We ran PBE0-D3(BJ)/SMD//B3LYP-D4 on Si-O bond breaking by HF(aq) plus H3O⁺(aq) in SiGe modeled as a Si(GeH3)3-OH cluster (3 more waters included explicitly, 1 mol dm⁻³ etchant with its components already associated, proceeds associatively) (remark: this method missed its lab check; no saddle was found, so a constrained structure stands in for it) and found that its Gibbs energy of the second transition state relative to the separated reactants (Si-O breaks, 25 °C) is 51.2 kJ/mol.
When the reaction C-C + HBr → C-Br + H-C of one molecule with one C-C bond in hydrogenated amorphous carbon (a-C:H) with 36% H (modelled as C96H54) (at one 1.57 Å bond picked as typical, with the attacked C bonded to 1 H and 3 C, and the leaving C to 4 C at angles of 98°, 104° and 121° to the bond) is calculated with r2SCAN on r2SCAN+rVV10 geometries (remark: barely checked against measurements; the glass is a bond-switching model; probably about 0.2 eV too low, to judge by coupled cluster on molecules; the highest of 2 saddles; the product is barely a minimum), the transition-state energy (relative to the free gas and the empty glass) is 4.53 eV and the activation barrier (from the molecule's lowest state beside the bond) is 2.74 eV.
We ran r2SCAN meta-GGA on a Ga atom (with a share of the trapped electrons; neighbours O at 1.91, 1.92 and 1.94 Å; nearest metal Ga at 2.67 Å; 1.65 Å from the defect) at an O vacancy (charge 0; the missing O was bonded to 2 Ga and 1 Zn; nearest metals Ga at 1.4 Å, Ga at 1.7 Å, Zn at 2.1 Å, Ga at 3.5 Å and Ga at 3.8 Å) in amorphous Ga-Zn oxide (Ga:Zn = 2:1) (remark: such values missed their lab check; a learned potential made the glass) and found that its quadrupole coupling C_Q of ⁷¹Ga is -16.8 MHz and its field-gradient asymmetry η is 0.62.
When an O atom (bonded to 2 Ga and 2 Zn; to 1 Ga and 3 Zn without the defect; 2.31 Å from the defect) at an O vacancy (charge 0; the missing O was bonded to 2 Ga and 1 Zn; nearest metals Ga at 1.3 Å, Ga at 1.5 Å, Zn at 2.6 Å, Zn at 3.1 Å and Zn at 3.1 Å) in amorphous Ga-Zn oxide (Ga:Zn = 1:5) is calculated with r2SCAN meta-GGA (remark: not checked against measurements; a learned potential made the glass; with the core hole its sign may differ), the initial-state O 1s binding-energy shift (relative to its element's mean in the defect-free film) is 0.18 eV and the initial-state O 1s binding-energy shift (relative to the same atom without the defect) is 0.27 eV.
We ran HISS on Si on Al's site next to a vacancy of Al in wurtzite AlN (space group P63mc) (net spin 1 μB at charge -1 and 0 μB at charge -2, in a metastable form at charge -1) (remark: from an extrapolated curve; such barriers missed their lab check, and real ones can be far lower) and found that its classical capture barrier from the configuration-coordinate curves (hole capture at charge -2) is 1.40 eV.
When substitutional I on the Sb site (I_Sb) in Al2SbAs (space group P-4m2, #115) (chemically ordered alloy) is calculated with r2SCAN+rVV10 with HSE06 band edges (remark: a further charge may be stable), the highest stable charge is 2 e and the lowest stable charge is 0.00 e.
When a parallel bilayer of CdI2-type ZnBr2 on HfSe2 in AbC BcA stacking (sites lettered from the bottom, anions in capitals, strained to a common lattice) is calculated with HSE06-D3(BJ) on r2SCAN+rVV10 geometries (remark: not checked against measurements; sensitive to the layer spacing, which this method didn't relax), the energy relative to AbC AbC stacking is 13.63 meV per unit cell.
We ran HSE06 on r2SCAN geometries on an O atom (bonded to 3 Ga at 1.83 to 1.92 Å) in amorphous indium gallium zinc oxide with an atomic ratio of In:Ga:Zn = 1:3:2 (quenched sample no. 8, free of defects) (remark: such values missed their lab check; a learned potential made the glass) and found that its quadrupole coupling C_Q of ¹⁷O is 6.69 MHz.
We ran r2SCAN with HSE06 band edges on Sr on Al's site in GaAl3P4 (space group P-43m) (an ordered alloy, with the pure elements as reservoirs) (remark: not converged with the cell's size; not checked against measurements) and found that its formation energy with Fermi level in mid gap is 2.00 eV and its most stable charge with Fermi level in mid gap is -1 e.
When the reaction Zn-O + H2 → Zn-H + H-O of one molecule with one Zn-O bond in Zn2SiO4 glass (for one 3.36 Å bond chosen for a low-energy transition state, attacked Zn bonded to 3 O, leaving O bonded to 1 Si and 2 Zn at 65°, 113° and 139° to that bond) is calculated with transition-state theory on r2SCAN+rVV10 (remark: not checked against measurements; a learned potential made the glass; other bonds change too; the search is unsure in glasses with a metal; reducing the cations instead may be far more favourable; the attacked bond doesn't fully break; a higher saddle may lie on the way; counted from a lower form of the glass; no tunnelling or back reaction), the log10 of the rate per bond in s⁻¹ (in equilibrium with the gas at 1 bar, 400 °C) is 6.1 and the log10 of the rate per bond in s⁻¹ (in equilibrium with the gas at 1 bar, 900 °C) is 6.2.
When the aqueous oxidation of the Si-Si bond of SiH2-SiH2 in the ring SiH2(SiH2)4 (a cluster model of amorphous silicon) by peracetic acid (reactants plus 3 explicit H2O, etchant conc. 1 M, multistep oxidative route) is calculated with B3LYP-D4/C-PCM (remark: this method missed its lab check), the Gibbs energy rise at 25 °C (between the two points that set ωB97M-V's barrier) is 105.5 kJ/mol.
We ran ωB97M-V/SMD//B3LYP-D4 on the aqueous oxidation of the Si-C bond in Si(OH)2F-CH2SiH3, a cluster model of SiC or SiCO, by the HO2⁻ anion (reactants plus 3 explicit H2O, etchant conc. 1 M, multistep oxidative route) (remark: this method missed its lab check; probably too high, as this functional overestimates saddles with a long O-O bond) and found that its electronic energy of the second transition state relative to the separated reactants (C-O forms, Si-C breaks, O-O breaks and H transfer) is 43.9 kJ/mol.
We ran TASK on r2SCAN+rVV10 geometries on Ti-substituted 2H-MoTe2 (P63/mmc, 4.17% of Mo replaced, N_Ti = 5.4×10²⁰ cm⁻³) (bulk layered crystal, periodic neutral dopants, undoped r2SCAN+rVV10 lattice, site symmetry mm2, no SOC) (remark: not checked against measurements; another form is close in energy, and other methods may prefer it; other states lie between the host-like edges) and found that its calculated change in the band gap on doping (between the host-like band edges) is -0.081 eV.
When Mn interstitial in a-Si3N4 (in charge state +1, mean value across supercells) is calculated with r2SCAN meta-GGA (remark: a learned potential made the glass), the Bader charge of Mn (at the transition state of migration) is 1.07 e, the net spin moment (at the transition state of migration) is 4 μB, the distance from Mn to its nearest atom (at the transition state of migration) is 1.93 Å and the strain energy of the glass (at the transition state of migration) is 3.50 eV.
We ran HSE06 ΔSCF on r2SCAN+rVV10 geometries on a surface O atom (bonded to 3 Ga; level with the adsorbate-free surface's top heavy atom) beside reacted HCl (split into Cl (on Ga) and H (on O)) on clean β-Ga2O3(010) surface (adsorption density 0.73 nm⁻²) (remark: its lab check passed, but had no case like this; the surface is metastable, as it has a lower form; other products may be lower) and found that its core-level O 1s binding energy (from the vacuum level of the adsorbate-free surface, calibrated to one measured line) is 536.52 eV and its core-level O 1s binding-energy shift (relative to the substrate's own line) is 0.23 eV.
We ran HSE06 hybrid DFT on a Si vacancy near the interface of Al2O3 on 4H-SiC(0001) (4.0 Å into the 4H-SiC from interface 2, the C face, (000-1), of 4H-SiC against Al2O3, at a site bonded to 4 C) (remark: one site in one model; the defect moves or rebonds away from this site; this method missed its lab check) and found that its isotropic C-13 hyperfine coupling of the atom with the most spin (charge state +1) is 122.7 MHz.